Computed values

Sn1 Ti2 V1, film, in (110) orientation,, thickness: approx. 12 Å, indexing: ordered cell, substitution: Ge for outermost Sn / PBEsol / near-Fermi-level density of states (DOS, window half-width ≈ 0.2 eV) 1.031 states/eV per atom / spin polarization near the Fermi level -20.86 % / maximum local spin moment 1.225 Bohr magnetons
Ca1 La2 Zn1(110) surface in P4mm, #99, film thickness 10.3 Å / PBEsol / near-Fermi-level density of states (DOS, window half-width ≈ 0.2 eV) 1.220 states/eV per atom
Au2 Ga1 Sc1 Zn2 in P-3m1, #164 / PBEsol / near-Fermi-level density of states (DOS, window half-width ≈ 0.2 eV) 0.373 states/eV per atom
LaPtAuAl2, (100) film, about 9 Å thick (on the ordered crystal's own axes), with Mg for the outermost Al / r2SCAN / near-Fermi-level density of states (DOS, window half-width ≈ 0.2 eV) 0.618 states/eV per atom
BaInP, (100) film, about 8 Å thick (on the ordered crystal's own axes), with Ca for the outermost Ba / BEEF-vdW / near-Fermi-level density of states (DOS, window half-width ≈ 0.2 eV) 0.270 states/eV per atom
Heusler TaNi2Ga / r2SCAN / near-Fermi-level density of states (DOS, window half-width ≈ 0.2 eV) 0.513 states/eV per atom / average band velocity magnitude at EF 3.910 10⁵ m/s
CaFeSn3 in I4mm / HSE06 / near-Fermi-level density of states (DOS, window half-width ≈ 0.2 eV) 0.398 states/eV per atom / spin polarization near the Fermi level -27.75 % / maximum local spin moment 2.618 Bohr magnetons
Ag2Cu5 in I4/mmm / r2SCAN / near-Fermi-level density of states (DOS, window half-width ≈ 0.2 eV) 0.283 states/eV per atom
Ca1 Sr8(001) surface in I4/mmm, #139, film thickness 8.8 Å / HISS / near-Fermi-level density of states (DOS, window half-width ≈ 0.2 eV) 1.080 states/eV per atom
Co3 Cu4 in Imm2, #44 / r2SCAN / near-Fermi-level density of states (DOS, window half-width ≈ 0.2 eV) 0.647 states/eV per atom / spin polarization near the Fermi level -59.53 % / maximum local spin moment 1.940 Bohr magnetons
Au1 Ga3 Rh1 in C2/m, #12 / r2SCAN / near-Fermi-level density of states (DOS, window half-width ≈ 0.2 eV) 0.341 states/eV per atom
Ga1 O3 V1 in Cmcm, #63 / PBEsol (remark: not the ground state) / near-Fermi-level density of states (DOS, window half-width ≈ 0.2 eV) 0.297 states/eV per atom / spin polarization near the Fermi level 99.16 % / Voigt–Reuss–Hill shear modulus 81.89 GPa / Young's modulus (Voigt–Reuss–Hill average) 216.9 GPa / maximum local spin moment 1.644 Bohr magnetons / ν_VRH 0.324
C2 Ge1 Nb4 Sb1(11-20) surface in P-6m2, #187, film thickness 8.2 Å / BEEF-vdW / near-Fermi-level density of states (DOS, window half-width ≈ 0.2 eV) 0.706 states/eV per atom
TiMoSi4 in C2/m, (001) surface, 14.1 Å film / PBEsol / near-Fermi-level density of states (DOS, window half-width ≈ 0.2 eV) 0.550 states/eV per atom
C2 Sc2 V1(010) surface in C2/c, #15, film thickness 9.7 Å / PBEsol / near-Fermi-level density of states (DOS, window half-width ≈ 0.2 eV) 0.795 states/eV per atom
Cr2 S4 Zr1(001) surface in C2/m, #12, film thickness 10.8 Å / HSE06 / near-Fermi-level density of states (DOS, window half-width ≈ 0.2 eV) 0.286 states/eV per atom / spin polarization near the Fermi level 44.40 % / maximum local spin moment 3.297 Bohr magnetons
TiPdNiGa in F-43m, (110) surface, 8.5 Å film / MVS / near-Fermi-level density of states (DOS, window half-width ≈ 0.2 eV) 0.727 states/eV per atom
Y2Sc3 in I4/mmm, (110) surface, 7.1 Å film / HSE06 / near-Fermi-level density of states (DOS, window half-width ≈ 0.2 eV) 1.546 states/eV per atom
SrPt2InSb in P21/m / PBEsol / near-Fermi-level density of states (DOS, window half-width ≈ 0.2 eV) 0.514 states/eV per atom / Voigt–Reuss–Hill shear modulus 20.00 GPa / Young's modulus (Voigt–Reuss–Hill average) 56.17 GPa / ν_VRH 0.404 / longitudinal wave velocity of the polycrystalline aggregate 3.454 km s⁻¹ / transverse elastic wave velocity in the polycrystal 1.384 km s⁻¹
ScGeTe in P4/nmm / AM05 / near-Fermi-level density of states (DOS, window half-width ≈ 0.2 eV) 0.474 states/eV per atom
Pd1 Pt2 Ti2(100) surface in P4/mbm, #127, film thickness 7.3 Å / r2SCAN / near-Fermi-level density of states (DOS, window half-width ≈ 0.2 eV) 1.043 states/eV per atom
Ag7 Cu3(110) surface in P4/mmm, #123, film thickness 6.0 Å / r2SCAN+rVV10 (remark: doubtful) / near-Fermi-level density of states (DOS, window half-width ≈ 0.2 eV) 0.246 states/eV per atom
TiNb2Mo3 in Amm2 / HISS+SOC / near-Fermi-level density of states (DOS, window half-width ≈ 0.2 eV) 0.805 states/eV per atom
B19 MoPt / PBEsol / near-Fermi-level density of states (DOS, window half-width ≈ 0.2 eV) 0.718 states/eV per atom / average band velocity magnitude at EF 3.726 10⁵ m/s